crystal & symmetry & method & result & lab value \\
\hline
Ba & Im-3m & r2SCAN meta-GGA & near-Fermi-level density of states (DOS, window half-width ≈ 0.2 eV) 1.260 states/eV per atom; average Fermi velocity 3.945 10⁵ m/s; Voigt–Reuss–Hill shear modulus 6.15 GPa; VRH-averaged elastic modulus E 14.89 GPa; c$_{11}$ 12.93 GPa; c$_{12}$ 6.38 GPa & shear modulus 5 GPa, Young's modulus 12.65 GPa (bcc), C11 12.6 GPa (single crystal), C12 8 GPa (single crystal) \\
GeHgO₃ & R3̄c, rhombohedral & r2SCAN meta-GGA & effective mass of electrons 0.13 m0 & - \\